First-principles data

- VTa3S10 (Pmm2, No. 25), at p = 1 GPa: optB88-vdW D(E) averaged from about 0.4 eV below to about 0.4 eV above E_F 0.465 states/eV per atom
- AlCuNiRu (P4mm, No. 99), +2% uniaxial deformation along [001]: PBEsol (remark: doubtful) uniaxial tensile stress (negative in compression) 2.295 GPa